Calculated properties

Q: What does r2SCAN-D4//ωB97X-D3(BJ) give for the gas-phase dissociative ionization e⁻ + AlMeEt → AlMe + C2H5⁺ + 2 e⁻ (remark: not checked against measurements)?
A: The 0 K thermochemical limit for the reaction is 10.01 eV.

Q: What does CCSD(T)//ωB97X-D3(BJ) give for the gas-phase dissociative electron attachment e⁻ + AlMe3 → AlMe2 + CH3⁻ (remark: not checked against measurements)?
A: The 0 K thermochemical limit for the reaction is 3.49 eV.

Q: What does CCSD(T)//ωB97X-D3(BJ) give for the reaction SiH$_2$(NiPr$_2$)(g) + e⁻ → SiH(NiPr$_2$)⁺(g) + H(g) + 2e⁻ (remark: not checked against measurements)?
A: The 0 K thermochemical limit for the reaction is 9.84 eV.

Q: What does B2GP-PLYP-D3(BJ)//ωB97X-D3(BJ) give for the gas-phase dissociative ionization e⁻ + Ta(O)Me → TaO⁺ + CH3 + 2 e⁻ (remark: not checked against measurements)?
A: The 0 K thermochemical limit for the reaction is 10.44 eV.

Q: What does r2SCAN-D4//ωB97X-D3(BJ) give for the gas-phase dissociative electron attachment e⁻ + TaF5(PMe3) → TaF5⁻ + PMe3 (remark: not checked against measurements)?
A: The 0 K thermochemical limit for the reaction is 0.23 eV.

Task: estimate the B2GP-PLYP-D3(BJ)//ωB97X-D3(BJ) result for the gas-phase dissociative ionization e⁻ + SiMe2(OiPr) → SiMe(OiPr)⁺ + CH3 + 2 e⁻ (remark: not checked against measurements).
Answer: 0 K thermochemical limit for the reaction 9.79 eV

Task: estimate the ωB97M-V//ωB97X-D3(BJ) result for the gas-phase dissociative ionization e⁻ + AlHEt2 → AlEt2⁺ + H + 2 e⁻ (remark: not checked against measurements).
Answer: 0 K thermochemical limit for the reaction 9.57 eV

Q: What does ωB97M-V//ωB97X-D3(BJ) give for the gas-phase dissociative ionization e⁻ + MoCp2Br2 → MoCpBr2⁺ + Cp + 2 e⁻ (remark: not checked against measurements)?
A: The 0 K thermochemical limit for the reaction is 10.01 eV.

Task: estimate the r2SCAN-D4//ωB97X-D3(BJ) result for the gas-phase dissociative ionization e⁻ + TaOF → TaF⁺ + O + 2 e⁻ (remark: not checked against measurements).
Answer: 0 K thermochemical limit for the reaction 15.61 eV

Task: estimate the r2SCAN-D4//ωB97X-D3(BJ) result for the gas-phase dissociative electron attachment e⁻ + SeMe → Se + CH3⁻ (remark: not checked against measurements).
Answer: 0 K thermochemical limit for the reaction 2.75 eV

Task: estimate the ωB97M-V//ωB97X-D3(BJ) result for gas-phase Rh(CO)⁺ production via e⁻ + Rh(CO)$_2$ → Rh(CO)⁺ + CO + 2e⁻ (remark: not checked against measurements; unsure, as CCSD(T) disagrees).
Answer: 0 K thermochemical limit for the reaction 8.92 eV

Task: estimate the r2SCAN-D4//ωB97X-D3(BJ) result for the gas-phase dissociative ionization e⁻ + GaMe3(PH3) → GaMe3⁺ + PH3 + 2 e⁻ (remark: not checked against measurements).
Answer: 0 K thermochemical limit for the reaction 8.68 eV